| Crystal | Symmetry | Case | Method | Cleavage energy Ecl [J/m2] |
|---|---|---|---|---|
| 3R-WS2 | R3m | sheet, 1 layer | SevenNet-0+D3(BJ) (machine-learned potential) | 0.53 |
| CdCl2-type cobaltous chloride | - | sheet, number of layers: 2 | rev-vdW-DF2 | 0.24 |
| ordered Sb2Se1.5Te1.5 | #8 | sheet, number of layers: 2 | LDA | 0.32 |
| 2H ε-gallium monoselenide | - | sheet, 1 ML | PET-OMAD-S+D3(BJ) (machine-learned potential) | 0.48 |